First-principles data

Au$_{4}$InSb$_{3}$ [Cmmm, no. 65] (+0.75% (010) biaxial strain) was studied in DFT-PBEsol, where its density of states N(E) averaged over approximately E$_{F}$ ± 0.2 eV equals 0.449 states/eV per atom, its strain-induced change in total energy equals 1.601 meV per atom and its average in-plane normal stress (+ tensile, − compressive) equals 1.461 GPa. RuPtPdNi5 [P4/mmm] was studied in DFT-PBEsol, where its density of states N(E) averaged over approximately E$_{F}$ ± 0.2 eV equals 1.577 states/eV per atom. Within DFT-PBEsol, GeIn$_{2}$SnSr$_{3}$ [Imm2, no. 44] is found to have a density of states N(E) averaged over approximately E$_{F}$ ± 0.2 eV of 0.307 states/eV per atom. Ag$_{2}$AuBi$_{4}$ [C2/m, no. 12] was studied in hybrid DFT (HSE06), where its density of states N(E) averaged over approximately E$_{F}$ ± 0.2 eV equals 0.323 states/eV per atom. NiPdSn$_{2}$ [P4mm, no. 99] (+4.5% equibiaxial strain in (001), other strain components zero) was studied in DFT-PBEsol, where its density of states N(E) averaged over approximately E$_{F}$ ± 0.2 eV equals 0.454 states/eV per atom, its Fermi velocity averaged over the Fermi surface equals 5.330 10⁵ m/s, its strain-induced change in total energy equals 48.30 meV per atom and its average in-plane normal stress (+ tensile, − compressive) equals 8.726 GPa. CdNi$_{4}$Y [F-43m, no. 216] was studied in DFT-PBEsol, where its density of states N(E) averaged over approximately E$_{F}$ ± 0.2 eV equals 0.748 states/eV per atom. FeGaIrPt [F-43m, no. 216] was studied in optB88-vdW, where its density of states N(E) averaged over approximately E$_{F}$ ± 0.2 eV equals 1.036 states/eV per atom, its Fermi velocity averaged over the Fermi surface equals 2.111 10⁵ m/s, its spin polarisation of the electronic states near the Fermi level equals -69.50 % and its maximum local spin moment equals 2.949 μB. Within PBEsol+SOC, FePt2Pd [Pmmm] (on the lattice of FePt2Ni) is found to have a density of states N(E) averaged over approximately E$_{F}$ ± 0.2 eV of 0.983 states/eV per atom, a maximum local spin moment of 2.809 μB and a largest absolute orbital contribution to an atom's magnetic moment of 0.065 μB. rutile NbO2 [P42/mnm] was studied in AM05, where its density of states N(E) averaged over approximately E$_{F}$ ± 0.2 eV equals 0.508 states/eV per atom. Within HISS+SOC, GaGeIn$_{2}$Zn$_{2}$ [P1, no. 1] (+1.6% equibiaxial strain in (001), other strain components zero) is found to have a density of states N(E) averaged over approximately E$_{F}$ ± 0.2 eV of 0.296 states/eV per atom. GaScSi$_{2}$ [P-3m1, no. 164] was studied in hybrid DFT (HSE06), where its density of states N(E) averaged over approximately E$_{F}$ ± 0.2 eV equals 0.256 states/eV per atom. MnAl (manganese aluminum) [P4/mmm, no. 123] (under uniaxial strain of +1.5% in the [110] direction) was studied in WC, where its density of states N(E) averaged over approximately E$_{F}$ ± 0.2 eV equals 0.544 states/eV per atom, its Fermi velocity averaged over the Fermi surface equals 4.595 10⁵ m/s, its spin polarisation of the electronic states near the Fermi level equals -40.57 % and its maximum local spin moment equals 2.185 μB. Experiment gives unstrained MnAl (τ, P4/mmm) an ordered moment of 1.94 μB (for Mn). GeRh$_{5}$ [C2/m, no. 12] was studied in DFT-PBEsol, where its density of states N(E) averaged over approximately E$_{F}$ ± 0.2 eV equals 1.156 states/eV per atom. TiS2 [R-3m] (at 2 GPa) was studied in DFT (LDA), where its density of states N(E) averaged over approximately E$_{F}$ ± 0.2 eV equals 0.210 states/eV per atom and its Fermi velocity averaged over the Fermi surface equals 3.338 10⁵ m/s. Within r2SCAN+SOC, Nb$_{5}$NiPtTi [Pmm2, no. 25] (+1.5% (100) biaxial strain) is found to have a density of states N(E) averaged over approximately E$_{F}$ ± 0.2 eV of 0.788 states/eV per atom. Within DFT-PBEsol, La$_{2}$PdRh$_{2}$Sn$_{3}$ [Amm2, no. 38] is found to have a density of states N(E) averaged over approximately E$_{F}$ ± 0.2 eV of 0.648 states/eV per atom.